DFT results

According to HISS, O vacancy with added Cl near the amorphous HfO₂/amorphous In₂O₃ interface (a-In₂O₃ side of interface 1, d = 2.4 Å) (remark: one site in one model; shallow levels aren't counted; includes a wider rearrangement of the stack) has a most stable defect charge state with the Fermi energy at the amorphous In₂O₃ valence-band edge of 3 e and a stable defect charge for the Fermi level at the bottom of the conduction band of amorphous In₂O₃ of 1 e.